According to r²SCAN+rVV10 with HSE06 band edges, P63/mmc Ru(10-10) on P63mc AlN(10-10), fit 2 (remark: this method failed a lab check: a barrier's change between two metals on one substrate) has an n-type barrier height of 3.10 eV and a p-type barrier height of 2.54 eV. According to DFT-r2SCAN, L12 LiAl3 has a magnetic moment of 0.00 μ_B/atom. At the r²SCAN+rVV10 with HSE06 band edges level, the NaCl(100)/Si(110) interface, lattice match 3 shows a valence band offset ΔE_v (positive if lower in Si) of -2.39 eV and a conduction band offset ΔE_c (positive if lower in Si) of 3.18 eV. At the r²SCAN+rVV10 with HSE06 band edges level, an YMg(100) contact on Ga2AsP(100) [zincblende (110)], lattice match 3 (remark: this method failed a lab check: a barrier's change between two metals on one substrate) shows an n-type barrier height of 1.03 eV and a p-type barrier height of 0.729 eV. At the r²SCAN+rVV10 level, Ni2Si(100) on top of Ni2Ge(100) shows a W_sep of 4.03 J/m^2, a minimum distance across the interface d_min of 2.28 angstrom and a contact potential of -0.0813 eV. According to r²SCAN+rVV10, Hf2S(0001) on top of Te(10-10) (remark: this method failed a lab check: work of separation) has a W_sep of 3.37 J/m^2. At the r²SCAN+rVV10 level, P63mc CdBr2(0001) [4H polytype] on P42/mbc PdSe(100) shows a W_sep of 0.280 J/m^2, a minimum distance across the interface d_min of 3.05 angstrom and a potential step due to the interface dipole of -0.271 eV. According to r²SCAN+rVV10, rhombohedral GeTe(11-20) on top of Ta3N5(001) has a W_sep of 1.02 J/m^2, a minimum distance across the interface d_min of 1.97 angstrom and a potential step due to the interface dipole of 1.55 eV. According to DFT-r2SCAN, cubic In1 O6 Y3 (Ia-3, No. 206) has a magnetic moment of 0.00 μ_B/atom. At the r²SCAN+rVV10 with HSE06 band edges level, the SrGeTeO6(0001)/hexagonal BN(0001) interface shows a valence band offset ΔE_v (positive if lower in BN) of 1.08 eV and a conduction band offset ΔE_c (positive if lower in BN) of 0.806 eV. According to r²SCAN+rVV10, Nb(110) on top of CaZrO3(001) has a minimum distance across the interface d_min of 2.19 angstrom and a potential step due to the interface dipole of 2.33 eV. According to r²SCAN+rVV10 with HSE06 band edges, the RbNdSe2(10-11)/CuInSe2(110) interface (remark: 4f levels left out) has a valence band offset ΔE_v (positive if lower in CuInSe2) of -0.557 eV and a conduction band offset ΔE_c (positive if lower in CuInSe2) of 1.21 eV. According to r²SCAN+rVV10, AlN(10-10) on top of CsF(100) has a W_sep of 1.04 J/m^2, a minimum distance across the interface d_min of 1.76 angstrom and a potential step due to the interface dipole of 3.23 eV. At the r²SCAN+rVV10 level, Bi2MgO6(110) on top of orthorhombic BaTiO3(010) shows a W_sep of 1.48 J/m^2, a minimum distance across the interface d_min of 2.10 angstrom and a potential step due to the interface dipole of 1.52 eV. At the r²SCAN+rVV10 level, V(100) on top of SrO(100) (remark: this method failed a lab check: work of separation) shows a W_sep of 1.18 J/m^2. According to HSE06+SOC, the InxGa1−xN (x = 0.125)–InxAl1−xN (x = 0.375) heterointerface (substrate: ZnO(10−10)) has a conduction band offset ΔE_c (positive if lower in In0.125Ga0.875N) of 0.0381 eV, a theoretical E_g(In0.125Ga0.875N) of 2.75 eV and a theoretical E_g(In0.375Al0.625N) of 2.91 eV.